Compound	Symmetry	Functional	Result
Heusler Rh2MnGe	Fm-3m, cubic	BEEF-vdW	spin moment of Rh 0.00 μB; spin moment of Mn 3.70 μB
pyrite-type rhodium diselenide	-	revTPSS	spin moment of Rh 0.00 μB
Heusler Rh2MnSn	Fm-3m	PBE+D3	spin moment of Rh 0.00 μB; spin moment of Mn 3.69 μB
Rh2Si	Pnma, orthorhombic	HSE06+D3	spin moment of Rh 0.25 μB